Calculated properties

PBEsol run on SrPtGa6 [P4/mmm], neutral Pt vacancy, 32-atom cell finished: mean density of states in a window of roughly ±0.4 eV centred on E_F = 0.302 states/eV per atom
HSE06+D3(BJ) run on Zr2SnTiTe8 [C2/m] finished: mean density of states in a window of roughly ±0.4 eV centred on E_F = 0.247 states/eV per atom
r2SCAN run on ScZr4Se8 (scandium zirconium selenide) [R-3m, #166], neutral argon interstitial (Ar(i)), simulation box of 26 atoms finished: mean density of states in a window of roughly ±0.4 eV centred on E_F = 0.407 states/eV per atom
HSE12 run on Ta4NbMo3 [Pmmm], neutral O interstitial, 32-atom cell finished: mean density of states in a window of roughly ±0.4 eV centred on E_F = 0.604 states/eV per atom
PBEsol+D3 run on GaB3P4 [Amm2, #38] finished: mean density of states in a window of roughly ±0.4 eV centred on E_F = 0.030 states/eV per atom
HISS run on In3As2Sb [P-3m1], neutral Cu interstitial, 24-atom cell finished: mean density of states in a window of roughly ±0.4 eV centred on E_F = 0.350 states/eV per atom
WC run on Sr2Pt3AgAl4 intermetallic [P-4m2, #115], calcium dopant on a strontium site (Ca(Sr)), on 1 of 8 sublattice sites finished: mean density of states in a window of roughly ±0.4 eV centred on E_F = 0.530 states/eV per atom
HSE06 run on Al4NAs3 [C2, #5], neutral aluminum self-interstitial (Al(i)), simulation box of 48 atoms finished: mean density of states in a window of roughly ±0.4 eV centred on E_F = 0.059 states/eV per atom